When an aluminum dopant on a magnesium site in MgSe8Zn7 in F-43m (ordered phase of the alloy) is calculated with HSE (remark: this method missed its lab check), the highest stable charge is 1 e and the lowest stable charge is 0.00 e.
When vanadium (V, which isn't a vacancy) on C's site in Si2CN4 in Aea2 is calculated with DD-RSH-CAM (remark: the carriers may be the host's own; a charge may not be stable; this method missed its lab check), the highest stable charge is 2 e and the lowest stable charge is -4 e.
We ran DD-RSH-CAM on Br on O's site in wurtzite BeO in P63mc (remark: a further charge may be stable; this method missed its lab check) and found that its highest stable charge is 1 e and its lowest stable charge is -1 e.
We ran DD-RSH-CAM on a potassium dopant on a boron site in zinc-blende boron monophosphide in F-43m and found that its highest stable charge is 1 e and its lowest stable charge is -2 e.
When a strontium dopant on a boron site in c-boron nitride is calculated with r2SCAN with HSE06 band edges (remark: a further charge may be stable; this method missed its lab check), the highest stable charge is 1 e and the lowest stable charge is -1 e.
When a palladium dopant on an aluminum site in Al7GaN8 in Cm (alloy with ordered site occupancy, 2a crystallographic site with 4 adjacent nitrogen atoms, 1.90 Å away on average) is calculated with HSE (remark: a charge may not be stable), the highest stable charge is 2 e.
We ran DD-RSH-CAM on fluorine at an interstitial site in MgSe2Zn in P-4m2 (ordered phase of the alloy) (remark: a lower state may be missing; this method missed its lab check) and found that its highest stable charge is 1 e and its lowest stable charge is -1 e.
When Ba on Al's site in CuAu-ordered GaAlAs2 in P-4m2 (an ordered alloy) is calculated with HSE (remark: not checked against measurements), the highest stable charge is 1 e and the lowest stable charge is -1 e.
We ran r2SCAN with HSE06 band edges on a titanium dopant on a zinc site in MgSe4Zn3 in P-43m (ordered phase of the alloy) (remark: this method missed its lab check) and found that its highest stable charge is 2 e and its lowest stable charge is 0.00 e.
We ran DD-RSH-CAM on a phosphorus dopant on a sulfur site in S3SeZn4 in P-43m (ordered phase of the alloy) (remark: a charge may not be stable; this method missed its lab check) and found that its highest stable charge is 3 e.
When a hydrogen dopant on an arsenic site in AlAs8Ga7 in F-43m (ordered alloy, 16e site, 4 Ga neighbours at a mean 2.46 Å) is calculated with HSE, the highest stable charge is 2 e and the lowest stable charge is -2 e.
When a rhenium dopant on a tantalum site in Ta3N5 (tritantalum pentanitride) in Cmcm (8f Wyckoff site, 6 N neighbours, mean distance 2.09 Å) is calculated with r2SCAN with HSE06 band edges, the highest stable charge is 2 e.
When Zr on Cd's site in Mg3CdTe4 in P-43m (an ordered alloy) is calculated with HSE (remark: a further charge may be stable), the highest stable charge is 2 e and the lowest stable charge is 0.00 e.
We ran r2SCAN+rVV10 with HSE06 band edges on a boron dopant on a cadmium site in zinc-blende cadmium(II) telluride (remark: this method missed its lab check) and found that its highest stable charge is 1 e and its lowest stable charge is 0.00 e.
When Pd on Al's site in InAl3As4 in P-43m (an ordered alloy) is calculated with r2SCAN with HSE06 band edges, the highest stable charge is 1 e and the lowest stable charge is -2 e.
When Ni on Zn's site in MgZnO2 in Pmc21 (an ordered alloy) is calculated with HSE (remark: this method missed its lab check), the highest stable charge is 1 e and the lowest stable charge is 0.00 e.
We ran HSE on a manganese dopant on a gallium site in luzonite AlAs4Ga3 (ordered phase of the alloy) (remark: this method missed its lab check) and found that its highest stable charge is 0.00 e and its lowest stable charge is -1 e.
When Li on Sb's site in orthorhombic Sb2Se3 in Pnma (on the 4c site with 6 Se neighbours at a mean 2.95 Å) is calculated with r2SCAN+rVV10 with HSE06 band edges (remark: a further charge may be stable), the highest stable charge is 0.00 e and the lowest stable charge is -2 e.
When Sc on Pb's site in galena (PbS) in Fm-3m is calculated with r2SCAN+rVV10 with HSE06 band edges (remark: a further charge may be stable; this method missed its lab check), the highest stable charge is 1 e and the lowest stable charge is 0.00 e.
We ran r2SCAN with HSE06 band edges on zinc at an interstitial site in AlGa3P4 in P-43m (ordered phase of the alloy) (remark: a further charge may be stable; a lower state may be missing) and found that its highest stable charge is 2 e.
We ran HSE on arsenic at an interstitial site in BiSbTe3 in P2/m (ordered phase of the alloy) (remark: a lower state may be missing; a further charge may be stable; this method missed its lab check) and found that its highest stable charge is 3 e and its lowest stable charge is -1 e.
We ran r2SCAN+rVV10 with HSE06 band edges on a nitrogen dopant on a sulfur site in Ge4S3Se in P-1 (ordered alloy, Wyckoff position 2i, coordinated by 3 Ge at an average distance of 2.44 Å) (remark: a further charge may be stable; this method missed its lab check) and found that its highest stable charge is 0.00 e and its lowest stable charge is -1 e.
We ran r2SCAN+rVV10 with HSE06 band edges on Cl on Se's site in rhombohedral Bi2Se3 in R-3m (on the 6c site with 3 Bi neighbours at a mean 2.85 Å) (remark: a further charge may be stable; this method missed its lab check) and found that its highest stable charge is 1 e and its lowest stable charge is 0.00 e.
When a platinum dopant on a zinc site in zinc-blende ZnSe is calculated with HSE, the highest stable charge is 1 e.